Within r²SCAN, the rhombohedral YNi₄Ga₂Al(11-20) surface [R-3m] (8.0 Å film) is found to have a work function of 4.39 eV.
Within PBEsol+SOC, a (001) film of NdTe (about 10 Å thick, with La for the outermost Nd) is found to have a work function of 2.76 eV.